Calculated properties

formula	symmetry	system	functional	remark	result	observed
orthorhombic Sr$_{4}$Ba$_{3}$O$_{7}$	Immm, No. 71	-	derived from diffusion Monte Carlo on cohesion (with LDA's fixed nodes) and from the RPA on formation and cohesion (on r2SCAN's orbitals)	-	RPA underestimation of the cohesive energy 0.22 eV/atom	-
Y2Se3	Fddd	-	r2SCAN meta-GGA	-	formation energy per atom -2.20 eV/atom	-
tetragonal AlCo$_{4}$Fe$_{3}$	P4/mmm, No. 123	(113) facet	r2SCAN meta-GGA	-	surface energy 2.80 J/m^2	-
monoclinic Pd$_{3}$CaP$_{2}$	C2/m, No. 12	(51-2) facet	r2SCAN meta-GGA	-	surface energy 1.08 J/m^2	-
monoclinic Ca$_{3}$N$_{2}$	C2/m, No. 12	-	r2SCAN meta-GGA	-	formation energy per atom -0.91 eV/atom	Ca3N2 (Ia-3): formation enthalpy -436 kJ/mol (298 K)
ErCoB	Pnma	(103) surface, no spin	r2SCAN meta-GGA	-	vacuum work function 3.56 eV	-
orthorhombic Bi$_{2}$La$_{2}$Ca	Pnma, No. 62	no spin	r2SCAN meta-GGA	-	average volume per atom 36.7 Å3/atom	-
orthorhombic AlIn$_{2}$Sb$_{3}$	Imm2, No. 44	(132) facet	r2SCAN+rVV10	-	surface energy 0.62 J/m^2	-
tetragonal InZnAsSe	P-4m2, No. 115	(100) facet	r2SCAN+rVV10	may be polar	surface energy 0.70 J/m^2	-
orthorhombic UMoO5	Pcca, #54	-	r2SCAN+U	-	shear modulus 69 GPa; E-modulus 181 GPa	-
trigonal GaZnGdGe$_{2}$	P3m1, No. 156	(10-11) facet	r2SCAN meta-GGA	-	surface energy 0.66 J/m^2	-
Fe8Co2Ge	C2/m	-	r2SCAN meta-GGA	-	largest atomic magnetic moment 2.85 μ_B; net magnetization 2.25 T; Fermi-level spin polarization magnitude 23.8 %; magnetic energy difference ΔE = E$_{other}$ − E$_{FM}$ (lowest-energy other order) 78 meV per magnetic atom	-
trigonal VTiGeC	P-3m1, No. 164	-	r2SCAN meta-GGA	-	D$_{calc}$ 6.10 g cm⁻³; decomposition energy ΔE$_{d}$ (compound minus competing phases) 3 meV atom⁻¹; atomisation energy per atom 5.93 eV/atom; DOS at E$_{F}$ 0.36 per eV per atom	-
tetragonal Zn$_{2}$Na$_{2}$O$_{3}$	P4$_{3}$2$_{1}$2, No. 96	-	HSE06 hybrid DFT	-	calculated E$_{g}$ (direct) 2.94 eV	-
monoclinic Ta$_{4}$HfBa$_{3}$O$_{15}$	Pc, No. 7	(111) facet	r2SCAN meta-GGA	-	surface energy 1.21 J/m^2	-
triclinic CsS$_{3}$Br$_{2}$	P-1, No. 2	-	r2SCAN+rVV10	-	shear modulus 5 GPa; E-modulus 12 GPa	-